Calculated properties

scalar-relativistic r2SCAN predicts that an isolated pair of neutral C and Tc atoms (lowest electronic state found) has an energy gap between the two lowest electronic configurations found at 0.15 Å of 0.60 eV, an energy gap between the two lowest electronic configurations found at 0.2 Å of 0.79 eV, an energy gap between the two lowest electronic configurations found at 0.8 Å of 0.28 eV, an energy gap between the two lowest electronic configurations found at 1 Å of 0.73 eV, an energy gap between the two lowest electronic configurations found at 1.1 Å of 0.01 eV and an energy gap between the two lowest electronic configurations found at 1.2 Å of 0.06 eV. r2SCAN-D4//ωB97X-D3(BJ) predicts that gaseous RuCl2Br2 (name: dibromodichlororuthenium) has a singlet-to-triplet electronic energy change of 0.15 eV and a quintet-state electronic energy relative to the singlet state of -0.01 eV.